First-principles data

At the PBEsol level, Cu2InGaSeTe3 (No. 1) (under 6 GPa pressure) shows a lowest optical phonon at the zone centre (negative if imaginary) of 38.68 cm⁻¹.